First-principles data

C6H12Cl2HgN4Se3 in P-1, No. 2; r2SCAN+D3(BJ); mean electron mass 1.40 m_e
Cs3Cl2Br in P-6m2, No. 187, uniaxial strain ∥ [0001]: -0.8%; PBEsol; mean electron mass 0.39 m_e
InAl5AsSb5 in P3m1; r2SCAN (remark: doubtful: the gap is so narrow that the bands may be inverted); mean electron mass 0.11 m_e
Cd2ZnS2Se in P3m1, No. 156; PBEsol; mean electron mass 0.10 m_e
tin(IV) sulfide, 2D sheet; r2SCAN; mean electron mass 0.38 m_e
magnesium metagermanate in R3, No. 146, biaxial ε∥ = -2.4%, (0001) plane; PBEsol; mean electron mass 0.33 m_e
silver chromium thiophosphate in P2/c, No. 13; rev-vdW-DF2 (remark: not the ground state); mean electron mass 1.49 m_e
Li2BaGeO4 in I-42m, No. 121; r2SCAN; mean electron mass 0.48 m_e
C6Cl4S4 in P21/c, No. 14, uniaxial strain ∥ [001]: +1.2%; vdW-DF-cx; mean electron mass 1.64 m_e
Ca3SnF2 in Cmcm, No. 63; r2SCAN (remark: doubtful); mean electron mass 0.63 m_e
NaCaLuH6 in P-6, No. 174, biaxial ε∥ = +1.6%, (11-20) plane; BEEF-vdW; mean electron mass 1.11 m_e
InGa4N5 in Cm, No. 8, under 1.5 GPa; PBEsol; mean electron mass 0.12 m_e
C7H6ClNO2 in P-1, No. 2, under 4.5 GPa; r2SCAN+D3(BJ); mean electron mass 4.06 m_e
YOBr in R-3m; rev-vdW-DF2; mean electron mass 1.25 m_e
LiNaAl2Se4 in I-42m; r2SCAN; mean electron mass 0.24 m_e
strontium pyrotantalate in Cmc21, No. 36, uniaxial strain ∥ [010]: +1.5%; PBEsol; mean electron mass 0.67 m_e